Computed values

* Ta2O5 [C2/m]: DFT-HSE06 calculated bandgap 4.7 eV; vs measured: Ta2O5 (phase not stated): band gap 3.9 eV
* Al4NPAs2 [Pmm2]: GFN1-xTB (tight binding) polycrystalline transverse sound velocity 3.113 km s⁻¹, elastic Debye temperature θ$_D$ 389.8 K
* WPd4 [I4/m], (001) surface, 3.8 Å film: WC WF 4.9 eV
* manganese selenide [R$\bar{3}$m, #166], neutral selenium on the manganese site (7-fold site), 24-atom supercell, Se-rich conditions: MS1 (remark: not the ground state; doubtful: it includes the strain energy of another functional's geometry) formation energy E$_f$ 1.7 eV
* L21 AlRh$_2$Mn, (110) facet, d$_{slab}$ = 8.4 Å: DFT-r2SCAN WF 4.6 eV
* W2Mo [I4/mmm], (001) surface, 9.4 Å film: DFT-r2SCAN WF 4.1 eV
* Ti$_5$Ge$_2$Bi [Fmmm, #69]: DFT-HSE06 N(E) within ~0.4 eV of E$_F$ 0.698 states/eV per atom
* Ru4Ni [Immm]: SevenNet-0 (machine-learned potential) enthalpy of formation 0.1 eV atom⁻¹
* tetragonal Nb2FePd [P4/mmm], nickel substitutional on iron, 12.5% Ni: DFT-r2SCAN N(E) within ~0.4 eV of E$_F$ 0.866 states/eV per atom
* MoW$_2$ZrS$_8$ [Cm, #8], neutral tungsten-site vacancy, 24-atom supercell, referenced to the pure elements: r2SCAN+SOC (remark: doubtful: it includes the strain energy of another functional's geometry) formation energy E$_f$ 5.8 eV
* Ti3Rh6Sn2Ge [Immm]: DFT-r2SCAN N(E) within ~0.4 eV of E$_F$ 0.487 states/eV per atom, shear modulus (VRH average) 75.50 GPa, Young's modulus E in the Hill approximation 201.7 GPa, energy of mixing ΔE$_{mix}$ (reference states: TiRh$_2$Sn and TiRh$_2$Ge, both in space group I4/mmm) 1.571 meV atom⁻¹, Hill-averaged Poisson ratio 0.336, longitudinal wave velocity of the polycrystalline aggregate 5.565 km s⁻¹
* antifluorite dimagnesium carbide, selenium at the carbon position, substituted fraction x = 1/16: AM05 (remark: doubtful: it includes the strain energy of another functional's geometry) ΔE$_{sub}$ -0.7 eV
* SnGe$_5$Te$_6$ [Pm, #6], neutral tellurium self-interstitial, 24-atom supercell, referenced to the pure elements: DFT (LDA) (remark: doubtful: it includes the strain energy of another functional's geometry) formation energy E$_f$ 1.5 eV
* BiSbSeTe2 [Cm]: HISS electron effective mass 0.11 m0
* AuPd [R$\bar{3}$m, #166], mercury at the gold position, substituted fraction x = 1/16: DFT (LDA) N(E) within ~0.4 eV of E$_F$ 0.683 states/eV per atom
* Sc$_2$InLa$_5$O$_{12}$ [P1, #1]: DFT-r2SCAN enthalpy of formation -3.5 eV atom⁻¹
* Ir$_3$TaSi$_2$ [P4/mmm, #123]: DFT-HSE06 calculated bandgap 0.0 eV
* UBC [Cmcm], (100) surface, 7.2 Å film: r2SCAN+SOC WF 3.4 eV
* ordered HgS$_{0.125}$Te$_{0.875}$ [Fmm2, #42], vanadium at the mercury position (site 2 of 4), substituted fraction x = 1/16: DFT-r2SCAN a-axis length 9.146 Å, cell parameter along the b axis 18.45 Å, lattice constant c 12.85 Å, doped-site bond distance d$_{avg}$, averaged over the 4 nearest neighbours 2.713 Å, per-atom volume change ΔV/V$_0$ -0.896 %
* Ga$_4$CaO$_7$ [C2/c, #15], copper at the gallium position (site 2 of 2), substituted fraction x = 1/8: DFT-HSE06 calculated largest spacing between adjacent energy levels near the Fermi level 2.180 eV, calculated occupied-unoccupied gap 2.180 eV, total magnetization of the cell 2 Bohr magnetons, largest single-site spin moment (m$_{max}$) 1.049 Bohr magnetons
* strontium hafnate [Cmcm, #63], sodium at the strontium position (8-fold site), substituted fraction x = 1/8: r2SCAN+SOC ΔE$_{sub}$ 5.2 eV
* B4 magnesium sulfide, (11$\bar{2}$0) facet, d$_{slab}$ = 18.1 Å: DFT (LDA) calculated direct gap E$_g$,dir 3.157 eV
* PtCoZr$_4$ [I422, #97], (100) facet, d$_{slab}$ = 13.0 Å: DFT-r2SCAN average nearest-neighbour interatomic distance 2.652 Å, separation of the film's two opposite outermost atomic planes 11.59 Å, minimum nearest-neighbour distance 2.460 Å
* NbTa$_2$ZrN$_4$ [P$\bar{6}$m2, #187], neutral nitrogen-site vacancy (next to 3 Nb and 3 Ta), 32-site supercell: r2SCAN+D3(BJ)-ATM N(E) within ~0.4 eV of E$_F$ 0.334 states/eV per atom
* Sc2CrH6 [Fm-3m], (111) surface, 7.5 Å film: HISS calculated direct gap E$_g$,dir 1.898 eV
* Sr3Ti2RuO9 [Cmmm], Nb substituting for Ti, 1 in 4: r2SCAN+D3(BJ)-ATM (remark: doubtful) spin polarization near the Fermi level -73.81 %
* Y2Ni4CuAs3 [P-4m2]: MS1 N(E) within ~0.4 eV of E$_F$ 0.530 states/eV per atom
* Au$_{10}$PdCu [C2/m, #12]: EAM (force field) energy of mixing ΔE$_{mix}$ (reference states: PdAu$_5$ and CuAu$_5$, both in space group Cmmm) 0.527 meV atom⁻¹
* CaCl2 [Pbcn], Sc substituting for Ca, 1 in 8: DFT-PBEsol total magnetization of the cell 1 Bohr magnetons, largest single-site spin moment (m$_{max}$) 0.653 Bohr magnetons
* ZrMnS$_3$ [P2$_1$/m, #11]: DFT-r2SCAN enthalpy of formation -1.5 eV atom⁻¹
* Sn$_3$Nb$_2$S$_{10}$ [C2/m, #12], 2D slab, 1 monolayer: r2SCAN+D3(BJ) electron affinity χ 5.7 eV
* Ni$_2$NbTaSi$_2$ [Pmn2$_1$, #31]: TM calculated bandgap 0.0 eV